Computed values

r2SCAN+U run on CoTiTeO6 in P-31c, for T = 300 K finished: lattice thermal conductivity within one 100 nm grain (a) = 4.9 W/(m K), lattice thermal conductivity within one 100 nm grain (b) = 4.9 W/(m K), lattice thermal conductivity within one 100 nm grain (c) = 3.9 W/(m K)
r2SCAN meta-GGA run on TbMoO4F in P2_1/c, for T = 300 K finished: lattice thermal conductivity within one 100 nm grain (a) = 1.9 W/(m K), lattice thermal conductivity within one 100 nm grain (b) = 1.5 W/(m K), lattice thermal conductivity within one 100 nm grain (c) = 2.2 W/(m K)
r2SCAN+rVV10 run on Ba2InGaSe5 in Cmc21, at 300 K finished: lattice thermal conductivity within one 100 nm grain (a) = 1.2 W/(m K), lattice thermal conductivity within one 100 nm grain (b) = 0.37 W/(m K), lattice thermal conductivity within one 100 nm grain (c) = 0.57 W/(m K)
r2SCAN+U run on delafossite CuFeO2 in R-3m, for T = 300 K finished: lattice thermal conductivity within one 100 nm grain (a) = 8.8 W/(m K), lattice thermal conductivity within one 100 nm grain (b) = 8.8 W/(m K), lattice thermal conductivity within one 100 nm grain (c) = 17 W/(m K)